Computed values

Compound & Case & Method & Remark & Result \\
\hline
Ru(CO)$_5$* → Ru(CO)$_4$* + CO* on Al-terminated RuAl(100) with 14.9 preadsorbed Al atoms/nm² & 1.61 nm² surface supercell & harmonic transition-state theory on r²SCAN+rVV10//rev-vdW-DF2 & the same calculation in rev-vdW-DF2 missed its lab check on clean surfaces' barriers; an adsorbed state may be short-lived; the surface itself rearranges; the layer is metastable; may be too fast, as any rise to the separated fragments isn't counted; further bonds break past the saddle & log10 of the forward rate constant in s⁻¹ (200 °C) 10.6; log10 of the forward rate constant in s⁻¹ (300 °C) 11.0; log10 of the forward rate constant in s⁻¹ (400 °C) 11.2 \\
the reaction Hf(N(CH3)2)3Cp(NH)* → Hf(N(CH3)2)3(Cp)* + NH* on Hf/N-terminated HfN(100) & - & harmonic transition-state theory on r²SCAN+rVV10//rev-vdW-DF2 & the same calculation in rev-vdW-DF2 missed its lab check on barriers; a much lower path may exist & log10 of the forward rate constant in s⁻¹ (200 °C) -23.6; log10 of the forward rate constant in s⁻¹ (300 °C) -17.2; log10 of the forward rate constant in s⁻¹ (400 °C) -12.7; log10 of the backward rate constant in s⁻¹ (300 °C, per site at unit coverages) 0.9 \\
the reaction CH2C(O)CHC(CH2)O* → CH2C(O)CHC(CH)O* + H* on Ir(100) & - & harmonic transition-state theory on rev-vdW-DF2 & this method missed its lab check on barriers & log10 of the forward rate constant in s⁻¹ (200 °C) 7.9; log10 of the forward rate constant in s⁻¹ (300 °C) 8.8; log10 of the forward rate constant in s⁻¹ (400 °C) 9.5; log10 of the backward rate constant in s⁻¹ (300 °C, per site at unit coverages) 6.9 \\
SiH$_2$Cl$_2$* → SiHCl$_2$* + H*, Co/Si-terminated CoSi(100), 1.3 iPr-amd nm⁻² precoverage & 1.56 nm² cell, iPr-amd: N,N'-diisopropylacetamidinate & harmonic transition-state theory on RPBE//rev-vdW-DF2 & it may split as it lands & log10 of the forward rate constant in s⁻¹ (200 °C) 10.6; log10 of the forward rate constant in s⁻¹ (300 °C) 11.1; log10 of the forward rate constant in s⁻¹ (400 °C) 11.5 \\
reaction Ni(CH2CHCH2)(Cp)* → Ni(CH2CHCH)(Cp)* + H* on Ni/Si-terminated NiSi(111) precovered with 4.3 I per nm² & 1.16 nm² surface supercell & harmonic transition-state theory on r²SCAN+rVV10//rev-vdW-DF2 & the same calculation in rev-vdW-DF2 missed its lab check on clean surfaces' barriers; the layer rearranges into a higher form than its reference, and a lower one may exist; may be too fast, as any rise to the separated fragments isn't counted & log10 of the forward rate constant in s⁻¹ (200 °C) 3.5; log10 of the forward rate constant in s⁻¹ (300 °C) 5.3; log10 of the forward rate constant in s⁻¹ (400 °C) 6.6 \\
reaction MoH2Cp2* → MoHCp2* + H* on Si-terminated tetragonal MoSi2(112) precovered with 4.8 I per nm² & 1.65 nm² surface supercell & harmonic transition-state theory on RPBE//rev-vdW-DF2 & the surface itself rearranges; the layer rearranges into a higher form than its reference, and a lower one may exist; may be too fast, as any rise to the separated fragments isn't counted; the reactant is unbound in this method, so this means little & log10 of the forward rate constant in s⁻¹ (200 °C) 5.0; log10 of the forward rate constant in s⁻¹ (300 °C) 6.4; log10 of the forward rate constant in s⁻¹ (400 °C) 7.3 \\
reaction Al(EtCp)I* → Al(EtCp)* + I* on Al-terminated NiAl(100) & - & harmonic transition-state theory on r²SCAN+rVV10//rev-vdW-DF2 & the same calculation in rev-vdW-DF2 missed its lab check on barriers; an adsorbate's ring lies on the surface, and has nearly left its metal; close to its periodic image, so may depend on the cell's size & log10 of the forward rate constant in s⁻¹ (200 °C) 11.3; log10 of the forward rate constant in s⁻¹ (300 °C) 11.6; log10 of the forward rate constant in s⁻¹ (400 °C) 11.7; log10 of the backward rate constant in s⁻¹ (300 °C, per site at unit coverages) 8.5 \\
reaction HCOOH* → HCO* + OH* on Ru(0001) precovered with 1.3 hfac per nm² & 1.59 nm² cell, hfac: hexafluoroacetylacetonate & harmonic transition-state theory on optB88-vdW//rev-vdW-DF2 & the same calculation in rev-vdW-DF2 missed its lab check on clean surfaces' barriers; an adsorbed state may be short-lived & log10 of the forward rate constant in s⁻¹ (200 °C) 8.1; log10 of the forward rate constant in s⁻¹ (300 °C) 8.9; log10 of the forward rate constant in s⁻¹ (400 °C) 9.4 \\
elementary step Rh(acac)3* → Rh(CH$_3$C(O)CHC(CH$_2$)O)(acac)2* + H* on Rh(211) with 5.6 CO nm⁻² preadsorbed & 1.78 nm² cell, acac: acetylacetonate & harmonic transition-state theory on optB88-vdW//rev-vdW-DF2 & the same calculation in rev-vdW-DF2 missed its lab check on clean surfaces' barriers; may be too fast, as any rise to the separated fragments isn't counted & log10 of the forward rate constant in s⁻¹ (200 °C) 7.3; log10 of the forward rate constant in s⁻¹ (300 °C) 8.2; log10 of the forward rate constant in s⁻¹ (400 °C) 8.9 \\
the reaction HCN* → CN* + H* on Al-terminated D023-ZrAl3(110) & - & harmonic transition-state theory on RPBE//rev-vdW-DF2 & - & log10 of the forward rate constant in s⁻¹ (200 °C) 3.1; log10 of the forward rate constant in s⁻¹ (300 °C) 4.9; log10 of the forward rate constant in s⁻¹ (400 °C) 6.2; log10 of the backward rate constant in s⁻¹ (300 °C, per site at unit coverages) 3.7; log10 of the reaction probability per collision from the gas (300 °C) -2.6 \\
the reaction SiH2I2* → SiH2I* + I* on Si-terminated NiSi2(111) precovered with 15.6 Ni per nm² & 1.15 nm² cell & harmonic transition-state theory on r²SCAN+rVV10//rev-vdW-DF2 & the same calculation in rev-vdW-DF2 missed its lab check on clean surfaces' barriers; an adsorbed state may be short-lived; it may split as it lands & log10 of the forward rate constant in s⁻¹ (200 °C) 12.4; log10 of the forward rate constant in s⁻¹ (300 °C) 12.4; log10 of the forward rate constant in s⁻¹ (400 °C) 12.4 \\
CH$_3$N(CH$_2$)CH$_3$* → CH$_3$N(CH)CH$_3$* + H* step on the (101) face of Al/Cu-terminated θ-CuAl$_2$ & - & harmonic transition-state theory on r²SCAN+rVV10//rev-vdW-DF2 & the same calculation in rev-vdW-DF2 missed its lab check on barriers & log10 of the forward rate constant in s⁻¹ (200 °C) 3.7; log10 of the forward rate constant in s⁻¹ (300 °C) 5.6; log10 of the forward rate constant in s⁻¹ (400 °C) 7.0; log10 of the backward rate constant in s⁻¹ (300 °C, per site at unit coverages) 8.5 \\
elementary step RuF5(ads) → RuF4(ads) + F(ads) on CsCl-structured RuSi(110) terminated by both Ru and Si, at Ru precoverage of 16.5 nm⁻² & surface cell area 0.97 nm² & harmonic transition-state theory on rev-vdW-DF2 & this method missed its lab check on clean surfaces' barriers; the program warned about an electronic state; it may split as it lands; may be too fast, as any rise to the separated fragments isn't counted & log10 of the forward rate constant in s⁻¹ (200 °C) 9.4; log10 of the forward rate constant in s⁻¹ (300 °C) 10.1; log10 of the forward rate constant in s⁻¹ (400 °C) 10.7 \\
the reaction TiCpCl3* → TiCl3* + (Cp)* on Al-terminated Al3Ti(110) precovered with 7.1 CH3 per nm² & 1.4 nm² cell & harmonic transition-state theory on optB88-vdW//rev-vdW-DF2 & the same calculation in rev-vdW-DF2 missed its lab check on clean surfaces' barriers; an adsorbed state may be short-lived; the layer has a lower arrangement that the search missed; the program warned about an electronic state; the layer rearranges into a lower form than its reference; the search may have missed a lower arrangement of the layer; the layer is metastable; only an estimate, as no saddle converged; may be too fast, as any rise to the separated fragments isn't counted & log10 of the forward rate constant in s⁻¹ (200 °C) -25.9; log10 of the forward rate constant in s⁻¹ (300 °C) -19.1; log10 of the forward rate constant in s⁻¹ (400 °C) -14.2 \\
reaction Sc(MeCp)3* → Sc(MeCp)2* + (MeCp)* on Al/Sc-terminated Al3Sc(111) precovered with 6.9 H per nm² & 2.03 nm² surface supercell & harmonic transition-state theory on r²SCAN+rVV10//rev-vdW-DF2 & the same calculation in rev-vdW-DF2 missed its lab check on clean surfaces' barriers; the surface itself rearranges; the barrier may be too high, as the path starts above the reactants' lowest state; the search may have missed a lower arrangement of the layer; no saddle was found on the path; may be too fast, as any rise to the separated fragments isn't counted & log10 of the forward rate constant in s⁻¹ (200 °C) 7.5; log10 of the forward rate constant in s⁻¹ (300 °C) 8.6; log10 of the forward rate constant in s⁻¹ (400 °C) 9.3 \\
reaction CH* → C* + H* on Ni-terminated δ-Ni2Si(100) (axes b < a < c) precovered with 13.4 Si per nm² & 1.05 nm² surface supercell & harmonic transition-state theory on optB88-vdW//rev-vdW-DF2 & the same calculation in rev-vdW-DF2 missed its lab check on clean surfaces' barriers & log10 of the forward rate constant in s⁻¹ (200 °C) -6.0; log10 of the forward rate constant in s⁻¹ (300 °C) -2.6; log10 of the forward rate constant in s⁻¹ (400 °C) -0.2 \\
W(CH$_3$)$_2$(CH)(ads) → W(CH$_3$)(CH)(ads) + CH$_3$(ads) on W(110) & - & harmonic transition-state theory on r²SCAN+rVV10//rev-vdW-DF2 & the same calculation in rev-vdW-DF2 missed its lab check on barriers; an earlier saddle may be higher & log10 of the forward rate constant in s⁻¹ (200 °C) 6.7; log10 of the forward rate constant in s⁻¹ (300 °C) 7.8; log10 of the forward rate constant in s⁻¹ (400 °C) 8.5; log10 of the backward rate constant in s⁻¹ (300 °C, per site at unit coverages) 4.8 \\
CH$_3$CH$_2$CH$_2$CH$_3$* → CH$_3$CH$_2$CH$_2$CH$_2$* + H* on Si-terminated HfSi(210) (b < c < a) & - & harmonic transition-state theory on RPBE//rev-vdW-DF2 & the reactant is unbound in this method, so this means little & log10 of the forward rate constant in s⁻¹ (200 °C) 0.2; log10 of the forward rate constant in s⁻¹ (300 °C) 2.3; log10 of the forward rate constant in s⁻¹ (400 °C) 3.7 \\
reaction TiCpCl3* → TiCpCl2* + Cl* on Si-terminated C49-TiSi2(021) (axes a < c < b) & - & harmonic transition-state theory on optB88-vdW//rev-vdW-DF2 & the same calculation in rev-vdW-DF2 missed its lab check on barriers; an adsorbed state has a lower form, perhaps behind a barrier; DFT didn't follow the whole path & log10 of the forward rate constant in s⁻¹ (200 °C) 10.6; log10 of the forward rate constant in s⁻¹ (300 °C) 10.9; log10 of the forward rate constant in s⁻¹ (400 °C) 11.1 \\
Rh(CH$_2$CHCH$_2$)(CO)$_2$* → Rh(CH$_2$CHCH$_2$)(CO)* + CO* on Al(CH$_3$)-precovered (4.0 nm⁻²) Al/Rh-terminated RhAl(110) & 1.01 nm² surface supercell & harmonic transition-state theory on r²SCAN+rVV10//rev-vdW-DF2 & the same calculation in rev-vdW-DF2 missed its lab check on clean surfaces' barriers; an adsorbed state may be short-lived & log10 of the forward rate constant in s⁻¹ (200 °C) 11.3; log10 of the forward rate constant in s⁻¹ (300 °C) 11.6; log10 of the forward rate constant in s⁻¹ (400 °C) 11.8 \\
surface reaction PCH$_3$* → CH$_3$* + P* over η2-CuAl(001) (Al/Cu termination, b < c < a setting) & - & harmonic transition-state theory on optB88-vdW//rev-vdW-DF2 & the same calculation in rev-vdW-DF2 missed its lab check on barriers & log10 of the forward rate constant in s⁻¹ (200 °C) 1.6; log10 of the forward rate constant in s⁻¹ (300 °C) 3.6; log10 of the forward rate constant in s⁻¹ (400 °C) 5.0; log10 of the backward rate constant in s⁻¹ (300 °C, per site at unit coverages) -3.0 \\
AlH$_2$(Me-amd)* → AlH$_2$* + Me-amd* over Co(0001) & Me-amd: N,N'-dimethylacetamidinate & harmonic transition-state theory on rev-vdW-DF2 & this method missed its lab check on barriers; only an estimate, as no saddle converged; a reactant or product has no intact minimum; further bonds break past the saddle & log10 of the forward rate constant in s⁻¹ (200 °C) 0.1; log10 of the forward rate constant in s⁻¹ (300 °C) 2.4; log10 of the forward rate constant in s⁻¹ (400 °C) 4.0; log10 of the reaction probability per collision from the gas (300 °C) 0.0 \\
reaction MoBr$_4$* + Si* → MoBr$_3$* + SiBr* on Si-terminated Mo$_3$Si(110) precovered with 8.9 Si per nm² & 1.35 nm² surface supercell & harmonic transition-state theory on r²SCAN+rVV10//rev-vdW-DF2 & the same calculation in rev-vdW-DF2 missed its lab check on clean surfaces' barriers; an adsorbed state may be short-lived; only an estimate, as no saddle converged; may be too fast, as any rise to the separated fragments isn't counted & log10 of the forward rate constant in s⁻¹ (200 °C, per site at unit coverages) 2.8; log10 of the forward rate constant in s⁻¹ (300 °C, per site at unit coverages) 4.5; log10 of the forward rate constant in s⁻¹ (400 °C, per site at unit coverages) 5.8 \\
H-elimination step cyclo[CCCHCHCH]* → cyclo[CCCCHCH]* + H* on a Ti$_5$Si$_3$(0001) slab with Si/Ti termination & - & harmonic transition-state theory on rev-vdW-DF2 & this method missed its lab check on barriers; the program warned about an electronic state & log10 of the forward rate constant in s⁻¹ (200 °C) 0.8; log10 of the forward rate constant in s⁻¹ (300 °C) 2.9; log10 of the forward rate constant in s⁻¹ (400 °C) 4.4; log10 of the backward rate constant in s⁻¹ (300 °C, per site at unit coverages) -6.4 \\
the reaction SiBr2Cl* → SiBrCl* + Br* on Sc/Si-terminated ScSi(010) (axes c < a < b) & - & harmonic transition-state theory on r²SCAN+rVV10//rev-vdW-DF2 & the same calculation in rev-vdW-DF2 missed its lab check on barriers; the saddle has no imaginary mode on a rigid slab; the barrier may be too low, as DFT didn't follow the whole path & log10 of the forward rate constant in s⁻¹ (200 °C) 12.1; log10 of the forward rate constant in s⁻¹ (300 °C) 12.2; log10 of the forward rate constant in s⁻¹ (400 °C) 12.2; log10 of the backward rate constant in s⁻¹ (300 °C, per site at unit coverages) 0.3 \\
reaction NbCp2* → Nb(cyclo[CCHCHCHCH])(Cp)* + H* on Si-terminated NbSi2(10-12) & - & harmonic transition-state theory on rev-vdW-DF2 & this method missed its lab check on barriers; an adsorbate's ring lies on the surface, and has nearly left its metal & log10 of the forward rate constant in s⁻¹ (200 °C) 11.6; log10 of the forward rate constant in s⁻¹ (300 °C) 11.9; log10 of the forward rate constant in s⁻¹ (400 °C) 12.2 \\
reaction MoCp2* + H* → Mo(Cp)* + CpH* on Mo(111) & - & harmonic transition-state theory on r²SCAN+rVV10//rev-vdW-DF2 & the same calculation in rev-vdW-DF2 missed its lab check on barriers; an adsorbate's ring lies on the surface, and has nearly left its metal; the saddle is only one stage's, and another may be higher; DFT didn't follow the whole path & log10 of the forward rate constant in s⁻¹ (200 °C, per site at unit coverages) -3.3; log10 of the forward rate constant in s⁻¹ (300 °C, per site at unit coverages) -0.4; log10 of the forward rate constant in s⁻¹ (400 °C, per site at unit coverages) 1.5 \\
reaction Ni(CH$_3$)Cl* + H* → NiCl* + CH$_4$* on Al-terminated Ni$_2$Al$_3$(10$\bar{1}$1) & - & harmonic transition-state theory on optB88-vdW//rev-vdW-DF2 & the same calculation in rev-vdW-DF2 missed its lab check on barriers; the saddle is only one stage's, and another may be higher; DFT didn't follow the whole path & log10 of the forward rate constant in s⁻¹ (200 °C, per site at unit coverages) -0.4; log10 of the forward rate constant in s⁻¹ (300 °C, per site at unit coverages) 2.0; log10 of the forward rate constant in s⁻¹ (400 °C, per site at unit coverages) 3.6; log10 of the backward rate constant in s⁻¹ (300 °C, per site at unit coverages) 1.5 \\
reaction TaHCp2* → TaH(Cp)* + (Cp)* on N-terminated ε-TaN(10-11) & - & harmonic transition-state theory on optB88-vdW//rev-vdW-DF2 & the same calculation in rev-vdW-DF2 missed its lab check on barriers; an adsorbate's ring lies on the surface, and has nearly left its metal & log10 of the forward rate constant in s⁻¹ (200 °C) 7.3; log10 of the forward rate constant in s⁻¹ (300 °C) 8.3; log10 of the forward rate constant in s⁻¹ (400 °C) 9.0 \\
dissociation step *CoH(PF$_3$)$_3$ → *CoH(PF$_3$)$_2$ + *PF$_3$ on the (110) facet of CoSi$_2$ terminated by both Co and Si & - & harmonic transition-state theory on r²SCAN+rVV10//rev-vdW-DF2 & the same calculation in rev-vdW-DF2 missed its lab check on barriers & log10 of the forward rate constant in s⁻¹ (200 °C) 2.7; log10 of the forward rate constant in s⁻¹ (300 °C) 4.6; log10 of the forward rate constant in s⁻¹ (400 °C) 5.9; log10 of the backward rate constant in s⁻¹ (300 °C, per site at unit coverages) -0.8 \\
surface reaction SiBr$_2$CH$_3$(a) → CH$_3$(a) + SiBr$_2$(a) on ZrSi$_2$(021) terminated by Si (cell with c < a < b) & - & harmonic transition-state theory on RPBE//rev-vdW-DF2 & - & log10 of the forward rate constant in s⁻¹ (200 °C) -5.1; log10 of the forward rate constant in s⁻¹ (300 °C) -2.0; log10 of the forward rate constant in s⁻¹ (400 °C) 0.2; log10 of the backward rate constant in s⁻¹ (300 °C, per site at unit coverages) -4.6 \\
reaction AlI3* → AlI2* + I* on Al-terminated γ-TiAl(110) precovered with 8.8 Cl per nm² & 1.37 nm² surface supercell & harmonic transition-state theory on RPBE//rev-vdW-DF2 & the surface itself rearranges; the layer rearranges into a higher form than its reference, and a lower one may exist; the layer has a lower arrangement that the search missed; the search may have missed a lower arrangement of the layer; may include a further rebuilding of the surface; the layer is metastable; may be too fast, as any rise to the separated fragments isn't counted & log10 of the forward rate constant in s⁻¹ (200 °C) 7.9; log10 of the forward rate constant in s⁻¹ (300 °C) 8.7; log10 of the forward rate constant in s⁻¹ (400 °C) 9.3 \\